First-principles data

compound & symmetry & functional & remark & E$_{f}$ [eV per atom] \\
\hline
spinel CdRh$_{2}$O$_{4}$ & - & DFT-LDA & doubtful: it includes the strain energy of another functional's geometry & -1.25 \\
CSi$_{2}$N$_{4}$ & P2$_{1}$/m, No. 11 & PET-OMAD-S (machine-learned potential) & - & -0.58 \\
LiDy$_{2}$Co$_{2}$ & P4/mbm, No. 127 & GGA-PBE & - & -0.07 \\
L12 AgPt3 & Pm-3m & r²SCAN+rVV10 & - & 0.00 \\
WS$_{3}$ & P4/mbm, No. 127 & GGA-PBEsol & - & -0.16 \\
Nb$_{2}$WVO$_{8}$ & Pmmm, No. 47 & GGA-PBEsol & - & -2.42 \\
Heusler ZrCu2Al & Fm-3m & PET-OMat-S (machine-learned potential) & - & -0.36 \\
InNaS & P4/mmm, No. 123 & DFT-LDA & - & -0.55 \\
fluorite-type PtSn$_{2}$ & - & optB86b-vdW & - & -0.47 \\
TiHf$_{2}$TaSi$_{4}$ & Pmmm, No. 47 & GGA-PBEsol & - & -0.48 \\
TaMoC2 & Pmm2 & GGA-PBEsol & - & -0.22 \\
BaPb$_{2}$Zr$_{3}$O$_{9}$ & Amm2, No. 38 & GGA-PBEsol & - & -2.84 \\
TaNb4N5 & C2/m & r²SCAN & doubtful: it includes the strain energy of another functional's geometry & -1.16 \\
InGa$_{2}$B$_{2}$As$_{5}$ & I$\bar{4}$m2, No. 119 & LAK & - & -0.06 \\
YInGaP3 & C2/m & PET-OMat-S (machine-learned potential) & - & -0.41 \\
Cs$_{5}$RbF$_{6}$ & P$\bar{3}$m1, No. 164 & SevenNet-0 (machine-learned potential) & - & -2.63 \\